First-principles data

compound & method & remark & thermochemical onset at 0 K [eV] \\
\hline
the gas-phase ion-pair formation e⁻ + HfH2Cl2 → HfHCl2⁺ + H⁻ + e⁻ & B2GP-PLYP-D3(BJ)//ωB97X-D3(BJ) & not checked against measurements & 10.28 \\